Computed values

bare RuAl (110) substrate, surface Al atom (bonded to 6 Ru and 3 Al, and to 2 Si of the adsorbate; level with the adsorbate-free surface's top heavy atom) beside reacted trisilylamine (split into H4NSi3 (on Al and Ru) and 5 × H (on Ru)), coverage = 1.00/nm2
functional: r2SCAN+rVV10
remark: other products may be lower
min. Al-Ru bond distance: 2.47 Å
longest Al-Ru bond distance: 2.66 Å
shortest Al–Al bond: 2.83 Å
length of the longest aluminum–aluminum bond: 2.93 Å
min. Al-Si bond length (Si in adsorbate): 2.55 Å
d_max(Al–Si) to the adsorbate: 2.68 Å